Computed values

Compound; Space group; Case; Theory; Remark; Result
copper (Cu); Fm3̄m; Mn_Cu + C_i defect complex, 3.08 Å pair in a 108-site cell, 3 host atoms common to both first shells, C–Cu coordination number 6; DFT-r2SCAN; -; shortest carbon-copper distance 1.91 Å
wurtzite Al₀.₇₅Sc₀.₂₅N with 4.17% La on the cation sublattice; -; no applied stress, one SQS realization with cell contents Al₃₄Sc₁₂La₂N₄₈; r2SCAN+rVV10; -; "ECN of Al 4.0; average bond distance of Al to its bonded neighbors 1.907 Å; ECN of Sc 4.0; average bond distance of Sc to its bonded neighbors 2.085 Å; ECN of La 4.0; average bond distance of La to its bonded neighbors 2.317 Å"
nickel monosilicide (NiSi); Pnma; structure type MnP, b < a < c, shear plane (101), shear direction [010], all other σ_ij = 0; DFT-PBEsol; not well converged with the k-mesh, so an early peak may not be real; "true shear stress τ at γ = 1.4% 1.79 GPa; true shear stress τ at γ = 3.5% 4.46 GPa; true shear stress τ at γ = 7% 8.69 GPa; true shear stress τ at γ = 8.8% 10.5 GPa; true shear stress τ at γ = 10.5% 12.0 GPa; true shear stress τ at γ = 11.4% 12.5 GPa"
an isolated pair of neutral Ne and P atoms; -; lowest electronic state found, classical scattering by the repulsive part of the potential, by centre-of-mass energy; scalar-relativistic LDA; not checked against measurements; "transport cross section at 100 eV 2.19 Å²; transport cross section at 300 eV 1.28 Å²; transport cross section at 1000 eV 0.543 Å²; transport cross section at 3000 eV 0.216 Å²"
bilayer of WSSe (S-W-Se from the bottom) on MoSSe (Se-Mo-S from the bottom) in AbA CaC stacking; -; atomic planes listed from the bottom, A/B/C for anions, layers strained to share one in-plane unit cell; r2SCAN+rVV10; not checked against measurements; "energy relative to AbA BcB stacking -1.13 meV per unit cell; interlayer gap Δz between the interfacial atomic planes 3.083 Å; potential step (top vacuum minus bottom vacuum) 75.3 mV; rigid-layer shear mode frequency 17.5 cm-1; interlayer breathing mode frequency in the rigid-layer approximation 29.8 cm-1; Δn_e transferred from the lower to the upper layer -3.10 ×10¹² cm⁻²"
reaction Ir(EtCp)(cod)* → Ir(cyclo[C(CHCH3)CHCHCHCH])(cod)* + H* on Ir(111) precovered with 5.0 O per nm²; -; 1.61 nm² cell, cod: 1,5-cyclooctadiene; harmonic transition-state theory on optB88-vdW//rev-vdW-DF2; "the same calculation in rev-vdW-DF2 missed its lab check on clean surfaces' barriers; any barrier to entering the layer is left out; may be too fast, as any rise to the separated fragments isn't counted"; log10(reaction probability per collision from the gas) at 300 °C, site blocking by the layer ignored 0.0
LuNiB4; Pbam; r2SCAN structure, axes c < a < b; PBEsol + Boltzmann transport with a constant relaxation time; "the same calculation in r2SCAN missed its lab check on Hall coefficients for a constant mean free path; the mean Hall coefficient's sign depends on the scattering that is assumed; so anisotropic that a polycrystal's value can lie far from the mean"; "ordinary Hall coefficient for B ∥ a and ω_cτ ≪ 1 at 295 K (R_H < 0 for electrons) 0.084 ×10⁻¹⁰ m³/C; weak-field ordinary Hall coefficient at 295 K with the magnetic field along the b axis -0.503 ×10⁻¹⁰ m³/C; low-field ordinary R_H (295 K, H ∥ c) 2.46 ×10⁻¹⁰ m³/C; orientationally averaged weak-field ordinary Hall coefficient at 295 K 0.682 ×10⁻¹⁰ m³/C"
regular In-O bond near the a-Al₂O₃/a-InGaZnO₄ interface; -; 3.3 Å into the amorphous InGaZnO4 from interface 2, total charge 0, reaction: In-O + HF → In-F + H-O; DFT-HSE06; "one path at one site in one model; the start was held apart, and is no minimum; the start is hardly a minimum; the path dips below its start; not checked against measurements"; E_IS relative to neutral site + HF(g) 0.19 eV
monoclinic gallium(III) oxide; -; interstitial F, in the q = -1 charge state; DFT-r2SCAN; -; "interatomic separation r(F-Ga) for the 2 Ga atoms closest to F 1.95 Å; force constant k of the F–Ga stretch (2 nearest Ga atoms) 6.2 eV/Å²; nearest-neighbor F–O distance 2.27 Å; F–O stretching force constant for the nearest O atom 6.8 eV/Å²; 2nd to 3rd shortest F–O interatomic distance 2.35 Å; k_stretch(F–O) for the 2nd–3rd closest O atoms to F 6.0 eV/Å²"
gas-phase dissociative electron attachment e⁻ + CNMe → CN⁻ + CH3; -; parent molecule: methyl isocyanide; r2SCAN-D4//ωB97X-D3(BJ); not checked against measurements; thermochemical threshold at 0 K 0.23 eV
near-interface Si dangling bond with three N back-bonds at Si₃N₄ on both polar faces of GaN; -; 1.0 Å into the amorphous Si3N4 from interface 2, the N face, (000-1), of GaN against Si3N4, total charge 0, reaction: Si-H + H′2 → Si-H′ + HH′; DFT-HSE06; "one path at one site in one model; not checked against measurements"; "initial-state energy relative to the isolated neutral passivated site and gas-phase H₂ 0.89 eV; E_TS − [E(neutral passivated site) + E(H₂, gas)] 2.70 eV; final-state energy E_FS measured from the neutral passivated site and gas-phase H₂ at infinite separation 0.21 eV"
the gas-phase dissociative electron attachment e⁻ + CrO2F → CrO2⁻ + F; -; -; B2GP-PLYP-D3(BJ)//ωB97X-D3(BJ); "not checked against measurements; the double hybrid and the other functionals disagree; spin-contaminated"; thermochemical threshold at 0 K 1.15 eV
gas-phase reaction MoOF4 + SiH(OSiH3)3 → MoH(OSi(OSiH3)3)F4; -; "second reactant: a molecular model of a hydride; surface modeled: silica"; ωB97M-V//ωB97X-D3(BJ); not checked against measurements; H(TS) − H(separated reactants) at 298 K on the singlet (S = 0) surface 119.0 kJ/mol
a-In–Ga–Zn–O with cation ratio In:Ga:Zn = 2:2:1; -; Ga atom (bonded to 4 O at 1.83 to 1.92 Å), quenched, defect-free, sample ID 7; HSE06 on r2SCAN geometries; "such values missed their lab check; a learned potential made the glass"; ⁷¹Ga quadrupolar coupling constant C_Q 26.4 MHz
wurtzite aluminum nitride; P6₃mc; Au atom occupying an Al lattice site, lowest-energy configuration for each charge state; DFT-r2SCAN; not checked against measurements; "relaxation volume in charge state 0 9.3 Å³; strain derivative of the formation energy in charge state 0 under tensile biaxial strain in the (001) plane -197 meV/%; dE_f/dε for uniaxial stress ∥ [100] (ε > 0 in tension, q = 0, min. over orientations) -117 meV/%; strain sensitivity of the defect formation energy under [100] uniaxial tensile stress, signed maximum over orientations (q = 0) -47 meV/%"
isolated neutral N–Bi atom pair; -; lowest electronic state found, relative to the separated-atom limit; scalar-relativistic ωB97M-V; "not checked against measurements; lacks spin-orbit coupling, which matters here"; "V(r = 0.8 Å) 193.7 eV; V(r = 0.9 Å) 121.8 eV; V(r = 1 Å) 77.52 eV; V(r = 1.1 Å) 48.17 eV; V(r = 1.2 Å) 28.63 eV; V(r = 1.3 Å) 15.90 eV"
bare Mo(110); -; ordered monolayer of the sulfonic acid C4H10O3S (R-SO3H → RSO3* + ½ H2, R = butyl), 4.77 molecules per nm², 1 per cell; r2SCAN+rVV10 on rev-vdW-DF2 geometries; not checked against measurements; "monolayer formation energy per molecule from the uncoated substrate and the vapor (negative values favorable) -3.02 eV; Φ_bare 4.76 eV"
H on O's site in a stack of monoclinic HfO₂(010) between Pt(111) electrodes; -; N = 9.4×10¹³ cm⁻², 1.7 Å from the electrode's outermost plane at interface 1, site with 2 Hf and 1 Pt bonds; DFT-HSE06; "one site in one model; run without spin; only its sign was checked against measurements"; Δφ_bn (positive if EWF rises) -0.29 eV
wet-etch reaction in which HF₂⁻(aq) splits the Si-Cl bond at a residual Cl site of SiO₂ represented by the cluster Si(OSiH₃)(OH)₂-Cl; -; associative attack at 1 molar etchant, with 3 more water molecules included explicitly; DLPNO-CCSD(T)/CBS//B3LYP-D4 plus ωB97M-V/SMD solvation; "this method missed its lab check; the change with temperature is unreliable"; log10 of the per-bond transition state theory rate in s⁻¹ at 80 °C in 1 M etchant 6.6
tungsten aluminum boride (WAlB); Cmcm; after r2SCAN structural relaxation, unit cell with c < a < b; r2SCAN + spin-orbit coupling + Boltzmann transport with a constant relaxation time; "the same calculation in r2SCAN missed its lab check on Hall coefficients for a constant mean free path; a component's sign depends on the scattering that is assumed; so anisotropic that a polycrystal's value can lie far from the mean"; "ordinary Hall coefficient for B ∥ a and ω_cτ ≪ 1 at 295 K (R_H < 0 for electrons) -9.34 ×10⁻¹⁰ m³/C; weak-field ordinary Hall coefficient at 295 K with the magnetic field along the b axis -0.970 ×10⁻¹⁰ m³/C; low-field ordinary R_H (295 K, H ∥ c) -6.40 ×10⁻¹⁰ m³/C; orientationally averaged weak-field ordinary Hall coefficient at 295 K -5.57 ×10⁻¹⁰ m³/C"
the reaction CHCHCHC* → CHCHC* + CH* on Ru(10-11); -; -; harmonic transition-state theory on RPBE//rev-vdW-DF2; -; "200 °C forward rate constant, log10(k/s⁻¹) 5.2; 300 °C forward rate constant, log10(k/s⁻¹) 6.5; 400 °C forward rate constant, log10(k/s⁻¹) 7.5; log10 of the reverse reaction rate per site in s⁻¹ at unit coverages and 300 °C 1.5"
Cu₂Al₃ intermetallic; P3̄m1; Al vacancy, Al(2d) site; RPBE + dilute-defect thermodynamics; "not checked against measurements; defects are too plentiful for the dilute model"; low-temperature effective formation energy at exact stoichiometry 0.67 eV
hydroxylated (0001) surface of α-quartz SiO₂ (geminal silanols, 9.7 OH/nm²); -; ordered monolayer of the silanetriol C8H20O3Si (O-H* + R-Si(OH)3 → O-Si(OH)2R* + H2O, R = octyl), coverage 4.87 molecules nm⁻², 1 per surface cell; rev-vdW-DF2; "this kind of calculation missed its lab check; the silanes aren't cross-linked"; molecular layer thickness, taken as the vertical distance from the uncoated surface's top atom to the layer's top atom, H not counted 12.2 Å
RuH(PF₃)₄⁻(g) → RuH(PF₃)₃(g) + PF₃⁻(g); -; -; ωB97M-V//ωB97X-D3(BJ); not checked against measurements; ΔE of dissociation at 0 K 5.54 eV
the gas-phase dissociation HfHCl⁺ → HfCl⁺ + H; -; -; ωB97M-V//ωB97X-D3(BJ); "not checked against measurements; spin-contaminated"; ΔE of dissociation at 0 K 2.59 eV
reactant complex of the gas-phase reaction RuCp2 + Si(OH)4 → Ru(OSi(OH)3)Cp + CpH; -; "singlet; second reactant: a molecular model of a silanol, in a model with no Si-H; surface modeled: silica"; PW6B95-D3(BJ)//ωB97X-D3(BJ); not checked against measurements; H_rel (298 K, separated reactants as zero) -31.8 kJ/mol
gas-phase insertion Pt(CH3)2(cod) + SiF2 → Pt(SiF2CH3)(CH3)(cod); -; cod: 1,5-cyclooctadiene; transition-state theory with Eckart tunneling on r2SCAN-D4//ωB97X-D3(BJ); "the same calculation in ωB97M-V missed its lab check on rates; overstated, as the saddle lies below the reactants; may be far slower at low pressure"; "log10 k at 100 °C (high-pressure limit, k in cm³ molecule⁻¹ s⁻¹) -9.5; log10 k at 200 °C (high-pressure limit, k in cm³ molecule⁻¹ s⁻¹) -9.9; log10 k at 300 °C (high-pressure limit, k in cm³ molecule⁻¹ s⁻¹) -10.7; log10 k at 400 °C (high-pressure limit, k in cm³ molecule⁻¹ s⁻¹) -11.4"
bare GaAs(110); -; "surface Ga atom (bonded to 3 As, and to O of the adsorbate; 0.4 Å below the adsorbate-free surface's top heavy atom) beside intact adsorbed acetylacetone (enol), coverage 0.74 per nm²"; r2SCAN ΔSCF on r2SCAN+rVV10 geometries; its lab check passed, but had no case like this; "gallium 2p3/2 core-electron binding energy shift (ΔCEBE) from the same level in the substrate 0.20 eV; Ga 2p3/2 initial-state shift vs. the substrate line -0.18 eV; final-state component of the Ga 2p3/2 CLS (referenced to the substrate line) 0.38 eV"
gas-phase ion-pair formation e⁻ + TeH(vinyl) → Te(vinyl)⁺ + H⁻ + e⁻; -; -; CCSD(T)//ωB97X-D3(BJ); not checked against measurements; thermochemical threshold at 0 K 10.21 eV
isolated neutral Ti–Mo atom pair; -; lowest-energy electronic solution found; scalar-relativistic r2SCAN; -; "excitation energy from the lowest to the next electron configuration found at 0.3 Å 0.71 eV; excitation energy from the lowest to the next electron configuration found at 0.35 Å 0.70 eV; excitation energy from the lowest to the next electron configuration found at 0.4 Å 0.54 eV; excitation energy from the lowest to the next electron configuration found at 0.45 Å 0.20 eV; excitation energy from the lowest to the next electron configuration found at 0.8 Å 0.92 eV; excitation energy from the lowest to the next electron configuration found at 1.4 Å 0.63 eV"
a-InGaZnO₄ cooled at a rate of 3 × 10¹² K/s; -; "O atom (bonded to 2 In, 1 Ga and 1 Zn; 2.78 Å from the defect) at interstitial H (charge -1; as a hydroxyl; nearest metals Ga at 2.4 Å, Ga at 2.4 Å, Zn at 2.5 Å, In at 3.1 Å and In at 3.2 Å)"; DFT-r2SCAN; "not checked against measurements; a learned potential made the glass; metals trap two of the electrons, and in HSE06 such forms are almost never as stable as charge +1; includes a lasting rearrangement of the glass; without the cell's charged background, about 0.2 eV higher per unit of positive charge; with the core hole its sign may differ"; "O 1s XPS binding energy shift (initial-state approximation) referenced to the mean of all O sites in the defect-free film 0.18 eV; defect-induced initial-state shift in the O 1s binding energy of the same atom 0.26 eV"
I atom loss from gaseous SiHClI₂ to form SiHClI; -; -; CCSD(T)//ωB97X-D3(BJ); not checked against measurements; bond dissociation energy at 0 K 3.00 eV